First-principles data

* GeBiSbS$_{4}$, two-dimensional (2D) nanosheet, 2L, θ = 180°, S aligned over a deeper S atom: rev-vdW-DF2 (remark: doubtful) work function φ 6.27 eV
* CrPI, two-dimensional (2D) nanosheet, bilayer, 180° twist, P above a hollow site: rSCAN (remark: doubtful) work function φ 4.72 eV
* TaSe2, sheet, two layers, parallel, Se over Se: LDA work function φ 5.67 eV
* IrO2, sheet: rev-vdW-DF2 work function φ 6.64 eV
* TlGaSeTe, sheet, two layers, turned 180°, Te over Se: LDA (remark: doubtful) work function φ 4.71 eV
* CoTe$_{2}$, two-dimensional (2D) nanosheet, bilayer, 0° twist, Te atop Co: PBEsol work function φ 4.85 eV
* VS$_{2}$, two-dimensional (2D) nanosheet, bilayer, 0° twist, S atop V: PBE+D3(BJ) work function φ 5.47 eV
* HfSeTe, two-dimensional (2D) nanosheet, two monolayers stacked with a 180° twist, tellurium above tellurium: PBE+D3(BJ) (remark: doubtful) work function φ 4.82 eV